Simulation summary

Task: estimate the r2SCAN+rVV10 result for Hf(OMe)4 adsorbed on α-cristobalite SiO2(101) with 2.4 OSiMe3 and 2.4 OH per nm² (molecular adsorption, coverage 0.61 nm⁻²) (remark: one of several forms of this termination).
Answer: surface distortion energy 0.22 eV, adsorbate strain energy (distortion/interaction analysis) 0.12 eV, interaction energy (E_int) of the distorted fragments, adsorbate and surface -1.29 eV and adsorption energy contribution from nonlocal vdW correlation -0.62 eV

Q: What does r2SCAN+rVV10 give for SiCl4 at the mono-H-terminated Si(111) surface, one H per topmost Si (molecular adsorption, coverage 0.87 nm⁻²)?
A: The surface distortion energy is 0.00 eV, the adsorbate strain energy (distortion/interaction analysis) is 0.00 eV, the interaction energy (E_int) of the distorted fragments, adsorbate and surface is -0.26 eV, the adsorption energy contribution from nonlocal vdW correlation is -0.22 eV, the ZPE change on adsorption is 0.01 eV and the largest harmonic wavenumber of the adsorbed species is 615 cm-1.

Q: What does r2SCAN+rVV10 give for atomic Cl/Ni(100), clean surface (surface coverage 1.04 /nm²)?
A: The surface distortion energy is 0.11 eV, the interaction energy (E_int) of the distorted fragments, adsorbate and surface is -4.41 eV, the adsorption energy contribution from nonlocal vdW correlation is -0.18 eV, the ZPE change on adsorption is 0.03 eV and the largest harmonic wavenumber of the adsorbed species is 265 cm-1.

Task: estimate the r2SCAN+rVV10 result for SF6 on fluorinated α-Al2O3(0001) with 15.3 bridging F/nm² (molecular adsorption, coverage 0.73 nm⁻²).
Answer: surface distortion energy 0.00 eV, adsorbate strain energy (distortion/interaction analysis) 0.00 eV, interaction energy (E_int) of the distorted fragments, adsorbate and surface -0.24 eV and adsorption energy contribution from nonlocal vdW correlation -0.18 eV

Task: estimate the r2SCAN+rVV10 result for HCOOH on pristine cubic (bixbyite) Y2O3(111) (molecular adsorption, coverage 0.52 nm⁻²) (remark: at best metastable, as a reacted form is lower in r2SCAN+rVV10).
Answer: surface distortion energy 0.71 eV, adsorbate strain energy (distortion/interaction analysis) 2.44 eV, interaction energy (E_int) of the distorted fragments, adsorbate and surface -4.79 eV, adsorption energy contribution from nonlocal vdW correlation -0.21 eV, ZPE change on adsorption 0.05 eV and largest harmonic wavenumber of the adsorbed species 3815 cm-1

Q: What does r2SCAN+rVV10 give for (2,4-dimethylpentadienyl)(ethylcyclopentadienyl)ruthenium adsorbed on Ru(0001), with a full layer of H in fcc hollows (coverage 0.99 per nm², intact)?
A: The surface distortion energy is 0.00 eV, the adsorbate strain energy (distortion/interaction analysis) is 0.03 eV, the interaction energy (E_int) of the distorted fragments, adsorbate and surface is -0.94 eV and the adsorption energy contribution from nonlocal vdW correlation is -0.77 eV.

Q: What does r2SCAN+rVV10 give for the GeH4 + bare rutile SnO2(110) system (molecular adsorption, coverage 0.78 nm⁻²) (remark: at best metastable, as a reacted form is lower in r2SCAN+rVV10)?
A: The surface distortion energy is 0.08 eV, the adsorbate strain energy (distortion/interaction analysis) is 0.10 eV, the interaction energy (E_int) of the distorted fragments, adsorbate and surface is -0.84 eV, the adsorption energy contribution from nonlocal vdW correlation is -0.21 eV, the ZPE change on adsorption is 0.04 eV and the largest harmonic wavenumber of the adsorbed species is 2229 cm-1.

Task: estimate the r2SCAN+rVV10 result for Ga(tBu)3 adsorbed on bare Cu(111) (coverage 0.67 per nm², intact).
Answer: surface distortion energy 0.00 eV, adsorbate strain energy (distortion/interaction analysis) 0.10 eV, interaction energy (E_int) of the distorted fragments, adsorbate and surface -1.21 eV and adsorption energy contribution from nonlocal vdW correlation -0.83 eV

Q: What does r2SCAN+rVV10 give for AlMe3 adsorbed on Si0.5Ge0.5(100), with OH on each dimer's Si and H on its Ge, on alternate sides of the row (molecular adsorption, coverage 0.82 nm⁻²) (remark: one random arrangement of the alloy; at best metastable, as a reacted form is lower in r2SCAN+rVV10)?
A: The surface distortion energy is 0.14 eV, the adsorbate strain energy (distortion/interaction analysis) is 0.25 eV, the interaction energy (E_int) of the distorted fragments, adsorbate and surface is -1.81 eV and the adsorption energy contribution from nonlocal vdW correlation is -0.32 eV.

Q: What does r2SCAN+rVV10 give for AlMe3 adsorbed on θ-TaN(0001), with a full layer of NH in the places of the next N (molecular adsorption, coverage 1.12 nm⁻²) (remark: an idealized termination)?
A: The surface distortion energy is 0.81 eV, the adsorbate strain energy (distortion/interaction analysis) is 0.79 eV, the interaction energy (E_int) of the distorted fragments, adsorbate and surface is -2.50 eV and the adsorption energy contribution from nonlocal vdW correlation is -0.46 eV.

Task: estimate the r2SCAN+rVV10 result for Br2/fluorinated m-HfO2(-111) (18.3 F nm⁻²) (molecular adsorption, coverage 0.76 nm⁻²) (remark: the surface is metastable, as it has a lower form).
Answer: surface distortion energy 0.09 eV, adsorbate strain energy (distortion/interaction analysis) 0.00 eV, interaction energy (E_int) of the distorted fragments, adsorbate and surface -0.54 eV, adsorption energy contribution from nonlocal vdW correlation -0.26 eV, ZPE change on adsorption 0.01 eV and largest harmonic wavenumber of the adsorbed species 320 cm-1

Q: What does r2SCAN+rVV10 give for Cl2 on amorphous InGaZnO4 with 6.9 OH/nm² (molecular adsorption, coverage 0.86 nm⁻²) (remark: one small patch, and a learned potential made the glass; the surface is metastable, as it has a lower form)?
A: The surface distortion energy is 0.19 eV, the adsorbate strain energy (distortion/interaction analysis) is 0.12 eV, the interaction energy (E_int) of the distorted fragments, adsorbate and surface is -0.95 eV, the adsorption energy contribution from nonlocal vdW correlation is -0.19 eV, the ZPE change on adsorption is 0.02 eV and the largest harmonic wavenumber of the adsorbed species is 381 cm-1.

Q: What does r2SCAN+rVV10 give for NH3 adsorbed on hydroxylated monoclinic ZrO2(-111), with 2.3 terminal OH, 2.3 bridging OH and 2.3 H2O per nm² (molecular adsorption, coverage 0.75 nm⁻²)?
A: The surface distortion energy is 0.20 eV, the adsorbate strain energy (distortion/interaction analysis) is 0.01 eV, the interaction energy (E_int) of the distorted fragments, adsorbate and surface is -1.37 eV, the adsorption energy contribution from nonlocal vdW correlation is -0.16 eV, the ZPE change on adsorption is 0.12 eV and the largest harmonic wavenumber of the adsorbed species is 3580 cm-1.

Task: estimate the r2SCAN+rVV10 result for acetic acid adsorbed on fluorinated bixbyite In2O3(111), with 3.4 bridging F per nm² (molecular adsorption, coverage 0.56 nm⁻²).
Answer: surface distortion energy 0.23 eV, adsorbate strain energy (distortion/interaction analysis) 0.51 eV, interaction energy (E_int) of the distorted fragments, adsorbate and surface -2.33 eV and adsorption energy contribution from nonlocal vdW correlation -0.25 eV

Task: estimate the r2SCAN+rVV10 result for atomic F adsorbed on chlorinated rutile TiO2(110), with 2.6 terminal Cl and 2.6 bridging Cl per nm² (coverage 0.87 per nm²) (remark: a bond of the surface opens).
Answer: surface distortion energy 3.16 eV, interaction energy (E_int) of the distorted fragments, adsorbate and surface -6.52 eV, adsorption energy contribution from nonlocal vdW correlation -0.13 eV, ZPE change on adsorption 0.06 eV and largest harmonic wavenumber of the adsorbed species 525 cm-1

Task: estimate the r2SCAN+rVV10 result for EtCOOH adsorbed on W(110), with half a layer of O in threefold hollows (2×1) (coverage 0.88 per nm², intact).
Answer: surface distortion energy 0.14 eV, adsorbate strain energy (distortion/interaction analysis) 0.35 eV, interaction energy (E_int) of the distorted fragments, adsorbate and surface -1.88 eV and adsorption energy contribution from nonlocal vdW correlation -0.44 eV

Q: What does r2SCAN+rVV10 give for atomic N adsorbed on diamond(100)-(2×1), with one H on each dimer atom (coverage 0.99 per nm²) (remark: at best metastable, as a reacted form is lower in r2SCAN+rVV10)?
A: The surface distortion energy is 0.00 eV, the interaction energy (E_int) of the distorted fragments, adsorbate and surface is -0.09 eV, the adsorption energy contribution from nonlocal vdW correlation is -0.06 eV and the ZPE change on adsorption is 0.01 eV.

Q: What does r2SCAN+rVV10 give for (2,4-dimethylpentadienyl)(ethylcyclopentadienyl)ruthenium adsorbed on amorphous Si3N4 with 4.3 NH2 and 4.3 NH per nm² (molecular adsorption, coverage 0.86 nm⁻²) (remark: one small patch, and a learned potential made the glass; the surface is metastable, as it has a lower form)?
A: The surface distortion energy is 0.06 eV, the adsorbate strain energy (distortion/interaction analysis) is 0.04 eV, the interaction energy (E_int) of the distorted fragments, adsorbate and surface is -1.02 eV and the adsorption energy contribution from nonlocal vdW correlation is -0.67 eV.

Task: estimate the r2SCAN+rVV10 result for HfCl4 on the GaN(10-10) surface, terminated by F on the outermost Ga and H on the outermost N, one per atom (molecular adsorption, coverage 1.01 nm⁻²) (remark: at best metastable, as a reacted form is lower in r2SCAN+rVV10).
Answer: surface distortion energy 0.25 eV, adsorbate strain energy (distortion/interaction analysis) 0.87 eV, interaction energy (E_int) of the distorted fragments, adsorbate and surface -2.80 eV, adsorption energy contribution from nonlocal vdW correlation -0.49 eV, ZPE change on adsorption 0.02 eV and largest harmonic wavenumber of the adsorbed species 386 cm-1

Task: estimate the r2SCAN+rVV10 result for the GaCl3/TiN(100) adsorption system with a bare substrate (molecular adsorption, coverage 0.86 nm⁻²) (remark: partly dissociated, with a bond stretched by over 18%; at best metastable, as a reacted form is lower in r2SCAN+rVV10).
Answer: surface distortion energy 0.86 eV, adsorbate strain energy (distortion/interaction analysis) 4.84 eV, interaction energy (E_int) of the distorted fragments, adsorbate and surface -8.95 eV, adsorption energy contribution from nonlocal vdW correlation -0.53 eV, ZPE change on adsorption 0.00 eV and largest harmonic wavenumber of the adsorbed species 316 cm-1

Task: estimate the r2SCAN+rVV10 result for AlMe3 adsorbed on bare 4H-SiC(11-20) (molecular adsorption, coverage 0.93 nm⁻²).
Answer: surface distortion energy 0.90 eV, adsorbate strain energy (distortion/interaction analysis) 4.49 eV, interaction energy (E_int) of the distorted fragments, adsorbate and surface -8.69 eV and adsorption energy contribution from nonlocal vdW correlation -0.46 eV

Q: What does r2SCAN+rVV10 give for atomic Br adsorbed on bare Ir(111) (coverage 0.98 per nm²)?
A: The surface distortion energy is 0.14 eV, the interaction energy (E_int) of the distorted fragments, adsorbate and surface is -3.29 eV, the adsorption energy contribution from nonlocal vdW correlation is -0.27 eV, the ZPE change on adsorption is 0.02 eV and the largest harmonic wavenumber of the adsorbed species is 190 cm-1.

Q: What does r2SCAN+rVV10 give for TiCl4 adsorbed on fluorinated hexagonal La2O3(0001), with 15.0 F per nm² (molecular adsorption, coverage 0.83 nm⁻²) (remark: one of several forms of this termination; the surface is metastable, as it has a lower form)?
A: The surface distortion energy is 0.26 eV, the adsorbate strain energy (distortion/interaction analysis) is 0.55 eV, the interaction energy (E_int) of the distorted fragments, adsorbate and surface is -1.80 eV, the adsorption energy contribution from nonlocal vdW correlation is -0.43 eV, the ZPE change on adsorption is 0.03 eV and the largest harmonic wavenumber of the adsorbed species is 460 cm-1.

Task: estimate the r2SCAN+rVV10 result for AlEt3 adsorbed on bare Ge(100), with buckled dimers (p(2×2)) (molecular adsorption, coverage 0.78 nm⁻²) (remark: at best metastable, as a reacted form is lower in r2SCAN+rVV10).
Answer: surface distortion energy 0.11 eV, adsorbate strain energy (distortion/interaction analysis) 0.39 eV, interaction energy (E_int) of the distorted fragments, adsorbate and surface -1.83 eV and adsorption energy contribution from nonlocal vdW correlation -0.49 eV